DFT results

Within r2SCAN+rVV10, PbRu₂SnO₆ (P4/mmm, No. 123) (remark: doubtful: it includes the strain energy of another functional's geometry) is found to have a formation energy of -1.08 eV per atom. B2 TiCu (Pm-3m, No. 221) (P4/mmm symmetry prior to optimization) was studied in DFT (PBE), where its density equals 6.289 g/cm³, its mean distance to the nearest neighbour equals 2.673 Å, its lattice constant a equals 3.087 Å and its shortest distance from Cu to another atom equals 2.673 Å. Measurements on TiCu (amorphous) find a density of 6.25 g/cm³. Li2NiSiO4 (Fmm2) was studied in PET-OMat-S (machine-learned potential) (remark: doubtful), where its bulk modulus equals 98 GPa. Within PET-OMAD-S (machine-learned potential), Ag₂InGaTe₄ (Ama2, No. 40) (-2% (001) biaxial strain) is found to have an energy relative to the unstrained cell of 3.104 meV/atom and a mean in-plane stress, positive in tension of -0.774 GPa.